Compound; Space group; Case; Method; Remark; Result
CuRu2W; Cmcm; -; DFT (r2SCAN); -; density of states within about 0.2 eV of the Fermi level 0.702 states/eV per atom
diindium pentatelluride(I); -; -; optB88-vdW; doubtful; computed smallest direct gap 0.842 eV
AsGa4P2Sb; P3m1; keeping the Al4P2AsSb lattice; DFT (PBEsol); -; computed band gap 0.00 eV
Na2CuSnCl6; R3; -; PET-MAD-S 1.6 (machine-learned potential); -; "shear modulus (Hill average) 11.42 GPa; Young's modulus (Hill average) 30.85 GPa; elastic constant C11 49.73 GPa; elastic constant C12 25.01 GPa; elastic constant C13 27.16 GPa; elastic constant C33 52.47 GPa"